Calculated properties

reduced-density amorphous InGaZnO4 (ρ = 5.24 g cm⁻³), Ga atom (bonded to 4 O; 3.47 Å from the defect) at an O vacancy (charge 0; the missing O was bonded to 1 In, 1 Ga and 1 Zn; nearest metals Ga at 1.5 Å, Zn at 1.7 Å, In at 2.3 Å, Zn at 3.0 Å and Zn at 3.2 Å); DFT (r2SCAN) (remark: not checked against measurements; a learned potential made the glass; the structure isn't a minimum in HSE06; with the core hole its sign may differ); initial-state Ga 1s core-level binding energy shift relative to the Ga average in the defect-free film -0.27 eV; defect-induced initial-state shift in the Ga 1s binding energy of the same atom 0.02 eV
GeSe2, amorphous phase; PBEsol on r²SCAN+rVV10 cells (remark: a learned potential made the glass); calculated E_gap with localized tail states counted 0.98 eV
Σ25 (534)[11-2] symmetric tilt grain boundary in CsCl-type RuAl; LDA + Landauer transport (remark: the same calculation in r2SCAN missed its lab check on pure metals' clean boundaries; its magnetic state is unsure); specific resistance, ↑ spin channel only 2.16 fΩ m²; RA of the spin-down channel alone 2.16 fΩ m²
surface obtained from clean α-MoO3(010) by exchanging 0.8 O/nm² for 2 F apiece, reaction O(surface) + 2 HF(g) → 2 F(surface) + H2O(g), 1.29 nm² surface cell; (RPA+rSE)@PBEsol//r²SCAN+rVV10 (remark: not checked against measurements; rSE may overbind here; the slab may be too thin); mean energy of reaction for building up this coverage from zero 0.00 eV
gaseous RuH2Cl⁻, triplet, anion of: chlorodihydridoruthenium; r²SCAN-D4//ωB97X-D3(BJ) (remark: the singlet is spin-contaminated, so the true gap is probably about twice this); singlet energy relative to the triplet (without ZPE) 0.40 eV
Cl at a Ni site of the [1-10] Σ9 (221) symmetric tilt grain boundary in NiAl with the CsCl structure, solute at the most compressed Ni site of the GB, 1 atom per 0.74 nm²; DFT (r2SCAN) (remark: not checked against measurements); energy change on moving the solute from a substitutional site in bulk NiAl to the segregation site -0.75 eV
gas-phase dissociative ionization e⁻ + SiMe(NHMe) → Si(NHMe) + CH3⁺ + 2 e⁻; ωB97M-V//ωB97X-D3(BJ) (remark: not checked against measurements); E_th (thermochemical, 0 K) 12.92 eV
an isolated pair of neutral Nb and Ta atoms, lowest electronic state found, relative to the separate atoms; scalar-relativistic LDA (remark: not checked against measurements; lacks spin-orbit coupling, which matters here); potential energy of interaction with the atoms 1.8 Å apart -4.150 eV; potential energy of interaction with the atoms 2 Å apart -6.316 eV
gas-phase ligand exchange via proton transfer Al(CH3)3 + CH3CH(CH3)OH → Al(CH3CH(CH3)O)(CH3)2 + CH4; transition-state theory with Eckart tunneling on r²SCAN-D4//ωB97X-D3(BJ) (remark: the same calculation in ωB97M-V missed its lab check on rates; overstated, as the saddle lies below the reactants); log10(k_∞/cm³ molecule⁻¹ s⁻¹) at 100 °C -10.0; log10(k_∞/cm³ molecule⁻¹ s⁻¹) at 200 °C -11.0; log10(k_∞/cm³ molecule⁻¹ s⁻¹) at 300 °C -11.6; log10(k_∞/cm³ molecule⁻¹ s⁻¹) at 400 °C -12.1
beta-trisilicon tetranitride in P6_3/m, No. 176, substitutional Li on the Si site (Li_{Si}); DFT (r2SCAN) (remark: the spin is unsure); on-site magnetic moment of Li in the -1 charge state, integrated over the PAW sphere -0.01 μB; on-site magnetic moment of Li in the -2 charge state, integrated over the PAW sphere -0.01 μB
aqueous-phase Si(OH)3-CH2Si(OH)3, before the bond indicated by the dash is attacked; B3LYP-D4/C-PCM; Si(central)–C(leaving) bond length 1.850 Å
gas-phase dissociative electron attachment e⁻ + InCl3(py) → InCl2(py)⁻ (as loosely held pieces) + Cl, py: pyridine; B2GP-PLYP-D3(BJ)//ωB97X-D3(BJ) (remark: not checked against measurements); E_th (thermochemical, 0 K) 1.30 eV
CoSi2 (cobalt disilicide) in Fm-3m, No. 225, V_CoV_Si; r²SCAN + transition-state theory with r²SCAN vibrations (remark: this method missed its lab check on diffusion in compounds; the vibrations may not be converged with the k-points; the vibrations' electronic state is unsure); log10(D_defect / cm² s⁻¹) at 300 °C -11.3
Si2ON2 in Cmc21, Au on Si's site; DD-RSH-CAM (remark: spin-orbit coupling matters here, and is left out; less sure for a partly filled d or f shell; the host's gap may be too wide); E(+/0) - E_VBM 1.41 eV; E_CBM - E(+/0) 6.70 eV; E(0/-) - E_VBM 2.58 eV; E_CBM - E(0/-) 5.53 eV; E(-/2-) - E_VBM 4.09 eV; E_CBM - E(-/2-) 4.02 eV
an O vacancy near the interface of amorphous HfO2 on amorphous In3GaZn2O8, 4.0 Å into the amorphous In3GaZn2O8 from interface 1, at a site bonded to 3 In + 1 Zn; DFT (r2SCAN) (remark: one site in one model; one charge is only metastable; the glass itself may hold the carrier; the defect moves or rebonds away from this site; not converged with the cell's size; a lower structure may be missing; the same calculation in HSE06 missed its lab check); E_t − E_v (+2/0), a-In3GaZn2O8 1.57 eV
Ru(cymene)(chd) adsorbed on Ru(10-15) precovered with 5.9 O per nm², 1.69 nm² cell, chd: 1,3-cyclohexadiene, cymene: p-cymene; RPBE//rev-vdW-DF2 (remark: the same calculation in rev-vdW-DF2 missed its lab check on clean surfaces; the layer rearranges into a higher form than its reference, and a lower one may exist; an adsorbed state may be short-lived; it may split as it lands; the search may have missed a lower arrangement of the layer); binding energy to the surface (negative if bound) 1.02 eV; ΔE_ads relative to the clean surface (positive = weaker adsorption) 3.07 eV
2H-tungsten(IV) sulfide, interstitial Ta atom (Ta_{i}); hybrid DFT (HSE06) (remark: a lower state may be missing; a charge may not be stable; a further charge may be stable; this method missed its lab check); minimum stable charge state -1 e
second transition state of H3PO4-aided water attack on the SiO2 model cluster Si(OH)2F-OSi(OH)3 in aqueous solution (Si–O cleavage pathway), 3 further explicit waters, etchant at 1 mol/L, associative path; at this point: 2 H transfers; B3LYP-D4/C-PCM; Si(central)–O(leaving) bond length 1.859 Å; imaginary frequency (absolute value) 629 cm-1
monolayer Ga2Se3 in the α-In2Se3 structure, relaxed from a polar start, fourfold metal below and sixfold above; HSE06 on r²SCAN+rVV10 geometries (remark: not checked against measurements); calculated electronic band gap 1.86 eV
gas-phase adduct of RhCl3 with HI preceding protonolysis to RhCl2I and HCl, in the singlet electronic state; ωB97M-V//ωB97X-D3(BJ) (remark: not checked against measurements; a ground state's spin is unsure); enthalpy change from the free reactants at 298 K -53.6 kJ/mol
amorphous In-Ga-Zn oxide (In:Ga:Zn = 1:3:6), Ga atom (neighbours O at 1.82, 1.86, 1.88 and 1.91 Å; nearest metal Ga at 2.97 Å; 5.14 Å from the defect) at an O vacancy holding one H (charge 0; as H on metal; the missing O was bonded to 2 Ga and 2 Zn; nearest metals Zn at 1.8 Å, Zn at 2.2 Å, Ga at 2.7 Å, Ga at 3.1 Å and Ga at 3.4 Å); HSE06 on r²SCAN geometries (remark: a learned potential made the glass; this form is never the stable one in HSE06); s contribution to the local spin moment in the PAW sphere 0.002 electrons; n_p↑ − n_p↓ within the atomic PAW sphere 0.001 electrons; atomic d spin population ρ_d within the PAW radius 0.001 electrons
gaseous SiOI, name: iodooxosilicon; binary-encounter-Bethe (BEB) theory on Hartree-Fock orbitals with an ωB97M-V threshold (remark: not checked against measurements); electron-impact ionization rate constant (Maxwellian EEDF, T_e = 2 eV) 2.7e-16 m³/s; electron-impact ionization rate constant (Maxwellian EEDF, T_e = 3 eV) 2.2e-15 m³/s; electron-impact ionization rate constant (Maxwellian EEDF, T_e = 5 eV) 1.4e-14 m³/s; electron-impact ionization rate constant (Maxwellian EEDF, T_e = 10 eV) 6.9e-14 m³/s
SiPh(OMe)3 adsorbed on amorphous SiO2 with 4.1 OH per nm², undissociated, 0.69 molecules/nm²; r²SCAN+rVV10 (remark: this method missed its lab check; one small patch, and a learned potential made the glass; the surface is metastable, as it has a lower form); ΔE_ads (negative means binding) -1.46 eV
ordered In0.125Al0.875N in Cm, No. 8, substitutional Ti on the In site (Ti_{In}), alloy with an ordered atomic arrangement; hybrid DFT (HSE06) (remark: less sure for a partly filled d or f shell; the host's gap may be too narrow; this method missed its lab check); E(+/0) - E_VBM 3.57 eV; E_CBM - E(+/0) 0.98 eV